Computed values

vdW-DF-C09 run on TaCrCa₂O₆ (space group C2/m), substitutional titanium impurity at the chromium site (Ti_Cr), 1 in every 4 substituted (remark: not the ground state; doubtful: the run may have ended in a false, metastable or unconverged electronic or spin state) finished: calculated width of the largest electronic gap close to EF = 0.626 eV, calculated ε(lowest unoccupied) − ε(highest occupied) = 0.000 eV
DFT-PBEsol run on orthorhombic perovskite HfCaS₃, (100)-oriented surface, t_film = 10.4 Å finished: surface energy γ = 0.73 J m-2
r2SCAN+rVV10 run on Ba2LaTaO6 (space group C2/m), P substituting for O (4-fold site), 1 in 24 finished: net spin magnetization integrated over the cell = 1 μ_B, highest spin moment of any atom = 0.454 μ_B
rVV10+U run on Al₂ZnPtCa (space group I4mm), neutral oxygen interstitial (Oᵢ), simulation box of 25 atoms finished: density of states within about 0.4 eV of the Fermi energy = 0.437 states/eV per atom
PBEsol+DMFT run on Ni₂Co, film, in (001) orientation,, ~10 Å thick, outermost Ni replaced by Si finished: max. long-lived d moment (PM state) = 1.058 μ_B, largest instantaneous d-shell magnetic moment = 1.677 μ_B, ratio of the quasiparticle effective mass to the band mass = 2.659
DFT-PBEsol run on RuHfSi (space group Pnma), (100)-oriented surface, t_film = 12.7 Å finished: work function = 4.78 eV
HISS run on GaInB₂As₄ (space group P1), (010)-oriented surface, t_film = 3.7 Å (remark: doubtful: it includes the strain energy of another functional's geometry) finished: surface energy γ = 0.50 J m-2
TASK run on fergusonite NbYO₄ (space group C2/c), substitutional silicon impurity at the niobium site (Si_Nb), 1 in every 4 substituted finished: net spin magnetization integrated over the cell = 1 μ_B, highest spin moment of any atom = 0.163 μ_B
DFT-r2SCAN run on SnCoTi (space group P6₃/mmc) finished: density of states within about 0.4 eV of the Fermi energy = 0.844 states/eV per atom
DFT-PBEsol run on Sc₃YSi₆Ge₆ (space group Cm) finished: heat of formation = -0.45 eV per atom
r2SCAN+rVV10 run on Mn₂K₂RbF₇ (space group I4/mmm), substitutional aluminum impurity at the manganese site (Al_Mn), 1 in every 4 substituted (remark: not the ground state; doubtful: the moment doesn't fit the electron count, so bands are partly filled on this k-mesh) finished: net spin magnetization integrated over the cell = 14.59 μ_B, highest spin moment of any atom = 4.370 μ_B
DFT-r2SCAN run on GaNb₂C (space group R3̄m), substitutional lead impurity at the gallium site (Pb_Ga), 1 in every 7 substituted finished: density of states within about 0.4 eV of the Fermi energy = 0.480 states/eV per atom
DFT-PBEsol run on AlIn₄N₅ (space group I4̄m2), (100)-oriented surface, t_film = 6.9 Å (remark: doubtful: the cells may differ in a second way, such as a distortion that only some of them made, so their differences needn't come from the stated change) finished: calculated direct gap Eg,dir = 0.630 eV
DFT-HSE06 run on Ca3Cu2Ni2As4 (space group P-3m1), Hf substituting for Ca (next to 6 As and 6 Cu), 1 in 9 finished: energy of substitution = 1.32 eV
DFT-PBEsol run on RhTa, film, in (001) orientation,, approximately 11 Å in thickness, {0001}-oriented in the parent hexagonal frame, copper in place of the outermost rhodium finished: average distance from each atom to its closest neighbor = 2.697 Å, height difference Δz between the highest and lowest atoms = 9.005 Å, minimum distance d_min from a substitution site to any atom in the rest of the slab = 2.722 Å
DFT-r2SCAN run on Al₂CoFe (space group I4₁/amd), substitutional nickel impurity at the iron site (Ni_Fe), with 12.5% nickel (remark: doubtful: the cells may be in different spin or electronic states, so their differences needn't come from the stated change) finished: density of states within about 0.4 eV of the Fermi energy = 0.532 states/eV per atom, spin polarisation near the Fermi level = -16.74 %, net spin magnetization integrated over the cell = 1.333 μ_B, highest spin moment of any atom = 1.363 μ_B